With one-shot HSE06 on r2SCAN+rVV10 orbitals and geometries, we obtain for a substrate-free HfO2 film with a thickness of 6 cation layers, cut parallel to the (010) plane of the polar Pca21 crystal (top and bottom surfaces each with 1 adsorbed NH3 per 26 Å² cell, polar direction c) (remark: not checked against measurements) a surface energy (mean of both faces, relative to the crystal and free NH3 at 0 K) of 1.14 J/m², an energy relative to the bulk monoclinic (P21/c) phase and free NH3 at 0 K of 382.9 meV per cation, an energy of the crystal that it was cut from relative to the bulk monoclinic (P21/c) phase of 71.9 meV per cation and an energy change from the bare film (per NH3 taken up, negative if favorable) of -1.311 eV. With PBE0-D3(BJ), we obtain for gaseous Ru(dmp)3 (dmp: 3-dimethylaminopropyl) a dipole moment of 5.03 D, a HOMO energy of -4.29 eV, a calculated HOMO-LUMO gap of 3.50 eV, a zero-point energy of 1329.6 kJ/mol, a standard entropy at 298 K of 647 J/(mol K) and a harmonic wavenumber of the strongest infrared band of 2987 cm-1. With rev-vdW-DF2//r2SCAN+rVV10, we obtain for the etch step (*O)Si(CH3)3 + HCl(g) → *OH + SiCl(CH3)3(g) (HCl breaking the last Si-O back bond) on α-cristobalite SiO2(101) with 2.4 OSiMe3 and 2.4 OH per nm² (1.63 nm² cell) (remark: r2SCAN+rVV10 missed its lab check on barriers) an activation barrier (from the adsorbed state) of 1.69 eV, a transition-state energy (relative to the separated reactants) of 1.25 eV and a reverse barrier (from the adsorbed products) of 1.80 eV. With r2SCAN + harmonic transition-state theory, we obtain for interstitial Br diffusion in Rh (#225) (in 1 bar HBr + 1 bar H2, dilute limit assumed, compound phases excluded) (remark: not checked against measurements; the small cell strains the interstitial, raising its energy; the small cell strains the saddle, raising its energy) a log10 of the permeability in atoms/(m s) (100 °C) of -102.8, a log10 of the permeability in atoms/(m s) (400 °C) of -49.2 and a log10 of the permeability in atoms/(m s) (800 °C) of -24.3. Calculations on CO2 on the (111) surface of iridium precovered with 9.7 oxygen atoms per nm² (slab area 1.03 × 10⁻¹⁴ cm² per cell) with rev-vdW-DF2 (remark: this method missed its lab check on clean surfaces; the search may have missed a lower arrangement of the layer) yield an adsorption energy (negative if bound) of -0.21 eV and a change in adsorption energy from the clean surface (positive if weaker) of -0.04 eV. With r2SCAN, we obtain for the 11 non-hydroxyl O atoms (those within 4 Å of the defect) at interstitial H (charge +1; as a hydroxyl; nearest metals In at 2.6 Å, In at 2.7 Å, In at 2.8 Å, Ga at 3.0 Å and In at 3.2 Å) in amorphous In-Ga-Zn oxide (In:Ga:Zn = 10:1:1) (remark: not checked against measurements; a learned potential made the glass; without the cell's charged background, about 0.2 eV higher per unit of positive charge) a mean initial-state O 1s binding-energy shift (relative to the same atoms without the defect) of 0.13 eV. Calculations on the reaction CH2C(CH)O* → CH2CCH* + O* on Si-terminated NiSi2(111) with RPBE//rev-vdW-DF2 (remark: not checked against measurements) yield a reaction energy (each species adsorbed separately) of 0.32 eV. Calculations on Sb on Cd's site in wurtzite CdS (P63mc) with HSE06 (remark: a further charge may be stable) yield a lowest stable charge of 0.00 e. Calculations on an O atom (bonded to C) of intact adsorbed CO2 on clean Si(100)-p(2×2) surface with asymmetric dimers (at a coverage of 0.85/nm²) with HSE06 ΔSCF on r2SCAN+rVV10 geometries (remark: less sure, as electrons probably drifted into a level that the hole pulls down) yield a core-level O 1s binding energy (from the vacuum level of the adsorbate-free surface, calibrated to one measured line) of 536.05 eV. With r2SCAN ΔSCF on r2SCAN+rVV10 geometries, we obtain for a Ru atom (in C7H9Ru; bonded to 5 C, and to 3 O of the surface) of the adsorbed product of the step O-H* + Ru(EtCp)2 → O-Ru(EtCp)* + EtCpH on hydroxylated α-Al2O3(0001) slab carrying 15.3 bridging OH groups per square nanometer of surface (at a coverage of 0.73/nm²) (remark: not checked against measurements; the product may have lower forms; less sure for a transition metal in a compound) a core-level Ru 3d5/2 binding-energy shift (relative to Ru bonded to 10 C in gaseous Ru(EtCp)2) of -1.14 eV, an initial-state part of the Ru 3d5/2 shift (relative to Ru bonded to 10 C in gaseous Ru(EtCp)2) of -0.69 eV and a final-state (screening) part of the Ru 3d5/2 shift (relative to Ru bonded to 10 C in gaseous Ru(EtCp)2) of -0.45 eV. With RPBE, we obtain for an isolated Cu adatom on 2 ML of pseudomorphic W on Mo(110) (remark: not checked against measurements; the added element's arrangement is assumed) a hopping diffusion barrier in the easiest direction of 0.251 eV. With HSE06, we obtain for a Ca-on-Si substitution (Ca_{Si}) in 3C-SiC a transition level above valence band (+1/0) of 0.72 eV, a transition level below conduction band (+1/0) of 1.51 eV, a transition level above valence band (0/-1) of 1.24 eV, a transition level below conduction band (0/-1) of 0.99 eV, a transition level above valence band (-1/-2) of 1.74 eV and a transition level below conduction band (-1/-2) of 0.49 eV. Calculations on tetragonal (P42/nmc) ZrO2 with Ba on 6.25% of the cation sites and Mo on 6.25% of the cation sites (stress-free, one quasi-random Zr28Ba2Mo2O64 cell) with r2SCAN+rVV10 (remark: the tetragonal cell is distorted, and is tetragonal only on average) yield a mean Born effective charge of Ba of 2.87 e, a mean Born effective charge of Zr of 5.45 e, a mean Born effective charge of Mo of 5.86 e and a mean Born effective charge of O of -2.66 e. Calculations on the initial uptake of bis(ethylcyclopentadienyl)ruthenium after the inhibitor butanal (100 Pa; a full layer wherever it stays) on clean TiN(100) vs. amorphous Si3N4 (4.3 NH2/nm², 4.3 NH/nm²) (p_precursor = 10 Pa) with transition-state theory on rev-vdW-DF2//r2SCAN+rVV10 (no better than guessing on published processes) (remark: this method missed its lab check on sticking probabilities; first steps on ideal surfaces, not a film's selectivity; one patch of a glass that a learned potential made; the slab has a lower form; this approach missed its lab check on selectivity; uptake on Si3N4 is rough; uptake on TiN(100) is rough) yield a log10 of the uptake rate on TiN(100) over that on Si3N4 (150 °C) of -11.7, a log10 of the uptake rate on TiN(100) over that on Si3N4 (250 °C) of -9.4 and a log10 of the uptake rate on TiN(100) over that on Si3N4 (350 °C) of -7.8. Calculations on interstitial B in MoSi2 (I4/mmm) with PBEsol (remark: not checked against measurements; may not be converged with the cell's size) yield a formation energy relative to that of B's most stable site (extreme Mo-rich limit, where a native defect costs no energy) of 2.17 eV, a formation energy relative to that of B's most stable site (extreme Si-rich limit, where a native defect costs no energy) of 0.00 eV and a formation energy relative to that of B's most stable site (chemical potentials midway between their two extremes) of 0.73 eV. With r2SCAN-D4//ωB97X-D3(BJ), we obtain for an intermediate of the gas-phase ligand exchange Rh(acac)(cod) + Al(CH3)3 → Rh(CH3)(cod) + Al(acac)(CH3)2 (singlet, with both the old and the new bonds; acac: acetylacetonate, cod: 1,5-cyclooctadiene) (remark: not checked against measurements) an enthalpy at 298 K relative to the separated reactants of -80.8 kJ/mol. Calculations on an In atom (bonded to 5 O; 2.88 Å from the defect) at interstitial H (charge +1; as a hydroxyl; nearest metals Zn at 2.6 Å, In at 2.7 Å, In at 2.7 Å, In at 2.9 Å and Zn at 2.9 Å) in amorphous In-Ga-Zn oxide (In:Ga:Zn = 5:1:6) with r2SCAN (remark: such values missed their lab check, which had only other elements; a learned potential made the glass) yield a quadrupole coupling C_Q of ¹¹⁵In of -218 MHz and a field-gradient asymmetry η of 0.74. With PBEsol ΔSCF on r2SCAN+rVV10 geometries, we obtain for a surface Ru atom (bonded to 6 Al and 4 Ru, and to Cl and Al of the adsorbate; 0.1 Å above the adsorbate-free surface's top heavy atom) beside reacted AlMeCl2 (split into CH3AlCl (on Ru) and Cl (on Al and Ru)) on bare, unpassivated (110) RuAl (at a coverage of 1.00/nm²) (remark: its lab check passed, but had no case like this; other products may be lower) a core-level Ru 3d5/2 binding-energy shift (relative to the substrate's own line) of 0.13 eV. With r2SCAN on r2SCAN+rVV10 geometries, we obtain for the reaction Si-H + H2 → Si-H + H2 of one molecule with one Si-H bond in hydrogenated amorphous silicon, with 10% H (modelled as H12Si108) (mean over 3 typical bonds) (remark: barely checked against measurements; a learned potential made the glass; some cells of the glass have a lower form; probably about 0.2 eV too low, to judge by coupled cluster on molecules) a transition-state energy (relative to the free gas and the empty glass) of 2.56 eV. Calculations on polar orthorhombic (Pca21) HfO2 with Ca on 6.25% of the cation sites and compensating vacancies on 3.12% of the O sites ((111) film at 0% biaxial strain, one quasi-random Hf30Ca2O62 cell, single domain, axis 1 the long one and 3 along the polarization as counted from fluorite) with PBEsol (remark: not checked against measurements) yield an elastic constant C11 of 355 GPa, an elastic constant C22 of 363 GPa, an elastic constant C33 of 369 GPa, an elastic constant C23 of 125 GPa, an elastic constant C13 of 116 GPa and an elastic constant C12 of 143 GPa. With r2SCAN+rVV10, we obtain for one Fe atom on free-standing monolayer 1H-MoS2 with a 21.8° tilt boundary of pentagons and heptagons, with S-S bonds (remark: this method missed its lab check) a binding energy (at its deepest site, against the free atom, positive if bound) of 5.56 eV, an energy relative to the free atom (at the transition state for passing through) of -4.54 eV, an energy relative to bulk Fe (at its deepest site) of -0.68 eV, an energy relative to bulk Fe (at the transition state for passing through) of 0.34 eV, an energy relative to an adatom on the pristine sheet (at its deepest site) of -3.49 eV and an energy relative to an adatom on the pristine sheet (at the transition state for passing through) of -2.47 eV. With B3LYP-D4/C-PCM, we obtain for the first TS in the aqueous-phase, H3PO4-promoted hydrolysis of the Si-N bond of silicon nitride modeled as the cluster Si(OH)2F-NHSiH3 (3 further explicit waters, etchant at 1 mol/L, associative path; at this point: Si-O forms) a Si-N distance (bond to the leaving group) of 1.702 Å, a magnitude of the imaginary frequency of 122 cm-1, a Si-O distance (forming bond) of 2.383 Å and an angle between the forming bond and the bond to the leaving group of 81 degrees. Calculations on an Ag atom dissolved interstitially in amorphous Na2Si2O5 (ensemble mean over amorphous models, lowest-energy site in each) with DD-PBE0 on r2SCAN geometries (remark: not checked against measurements; a learned potential made the glass) yield a transition level above valence band (+2/+1) of 1.60 eV, a transition level above valence band (+1/0) of 5.77 eV and a transition level above valence band (0/-1) of 6.14 eV. With CCSD(T)//ωB97X-D3(BJ), we obtain for the gas-phase dissociation SbCl2(NMe2) → SbCl(NMe2) + Cl (remark: not checked against measurements) a bond dissociation energy at 0 K of 3.50 eV. Calculations on gaseous ZnCl2(NMe3) (name: dichloro(trimethylamine)zinc) with ωB97X-D3(BJ) yield a Hirshfeld charge on the Zn atom of 0.46 e, a Hirshfeld charge on each Cl atom of -0.35 e and a Hirshfeld charge on the trimethylamine ligand of 0.24 e. Calculations on an isolated system of one neutral krypton atom and one neutral thallium atom (most stable electronic state found) with scalar-relativistic r2SCAN yield an energy of the next electron configuration found above the lowest (0.9 Å apart) of 0.91 eV, an energy of the next electron configuration found above the lowest (2.8 Å apart) of 0.96 eV, an energy of the next electron configuration found above the lowest (3 Å apart) of 0.70 eV, an energy of the next electron configuration found above the lowest (3.25 Å apart) of 0.45 eV and an energy of the next electron configuration found above the lowest (3.5 Å apart) of 0.28 eV. With rev-vdW-DF2, we obtain for N(CH3)2* + O* -> CH3NCH2* + OH* on W (110) a C-H distance in the transition state (breaking bond) of 1.50 Å, a H-O distance in the transition state (forming bond) of 1.22 Å, a magnitude of the transition state's imaginary frequency (rigid slab) of 1282 cm-1, a net Bader charge on the adsorbate in the transition state of -1.57 e and a zero-point correction to the forward barrier of -0.12 eV. Calculations on the aqueous equilibrium [Cu(C2H3O2)(H2O)5]⁺ + C2H3O2⁻ ⇌ [Cu(C2H3O2)2(H2O)3] + 2 H2O (ligand, in any protonation state: acetate) with PBE0-D3(BJ)/SMD//B3LYP-D4 with no outer waters (remark: the same calculation in ωB97M-V/SMD missed its lab check; the method's mean absolute error on like measurements is 8.8 log units) yield a log10 of the binding constant at 25 °C of 8.6. With PBE0-D3(BJ) on r2SCAN+rVV10 geometries, we obtain for the reaction Si-C + H2 → Si-H + H-C of one molecule with one Si-C bond in organosilicate glass (SiCOH) with 25% of its bridges as Si-CH2-Si (Si32C16O48H32 model) (for one representative 1.87 Å Si–C bond, attacked Si coordinated by 1 O and 3 C, leaving C by 2 H and 2 Si, at 109°, 110° and 116° to the breaking bond) (remark: barely checked against measurements; the glass is a bond-switching model; other bonds change too; probably about 0.2 eV too low, to judge by coupled cluster on molecules) a transition-state energy (relative to the free gas and the empty glass) of 3.02 eV and an activation barrier (from the molecule's lowest state beside the bond) of 3.12 eV. Calculations on an In atom (bonded to 6 O at 2.16 to 2.28 Å) in a-InGaZnO (In:Ga:Zn = 2:1:2) (pristine structure from quench run 2) with r2SCAN with semicore states (remark: such values missed their lab check, which had only other elements; a learned potential made the glass) yield a quadrupole coupling C_Q of ¹¹⁵In of 152 MHz. Calculations on a Zn atom (bonded to 4 O at 1.96 to 2.10 Å) (the higher in coupling of 2 such) in amorphous In-Zn mixed oxide with a molar In-to-Zn ratio of 1:3 (pristine structure from quench run 4) with LAK on r2SCAN geometries (remark: such values missed their lab check; a learned potential made the glass; the sign means little, as η is near 1) yield a quadrupole coupling C_Q of ⁶⁷Zn of 18.5 MHz. Calculations on gaseous GeMe2(vinyl) (name: dimethyl(vinyl)germanium) with ωB97M-V//ωB97X-D3(BJ) yield a change in the cation's energy on relaxing from the neutral's geometry of -0.93 eV and a change in the anion's energy on relaxing from the neutral's geometry of -0.63 eV.